DFT results

We ran r2SCAN on rock-salt calcium telluride and found that its B0 is 40 GPa. Measurements on it find a bulk modulus of 42 GPa (NaCl type, mean cation polyhedral modulus, equals crystal's by symmetry). We ran r2SCAN+rVV10 on AuAlTe2 (space group I-42d) and found that its B0 is 59 GPa.